Computed values

crystal; symmetry; case; method; result
C14 YOs2; P63/mmc; Ca substituting for Y, 25% Ca; DFT (r2SCAN); "a 5.271 angstrom; mean distance between the dopant and its 16 nearest neighbours 3.153 angstrom; ΔV_atom/V_atom -0.246 %"
CoNi₂Sn₄; C2/m; -; DFT (r2SCAN); "a 12.21 angstrom; cell length b 4.014 angstrom; lattice constant c 5.217 angstrom; volumetric mass density 8.762 g/cm^3; mean nearest-neighbor separation 2.561 angstrom; cell angle beta (conventional cell) 105.1 °"